Computed values

4H-SiC, Si-site B adjacent to Si-site Ge, 4H polytype, charge 0, spin 1/2, on the hexagonal site of Si and the hexagonal site of Si, about C1 symmetry, nucleus: B with 3 C at 1.64 to 1.67 Å, part of the defect, 2.42 Å from the atom with the most spin by hybrid DFT (HSE06) (remark: in a test radical the isotropic part was over 25% off the all-electron value) => smallest-magnitude ¹¹B A-tensor principal component 1.48 MHz, intermediate-magnitude principal value of the ¹¹B hyperfine tensor -4.24 MHz, principal ¹¹B hyperfine coupling constant with the largest absolute value -4.36 MHz, core spin-polarisation contribution to the ¹¹B Fermi contact term -0.07 MHz